Calculated properties

Mg₃Rh₂In (Cmmm) by DFT-r2SCAN -> formation energy -0.39 eV/atom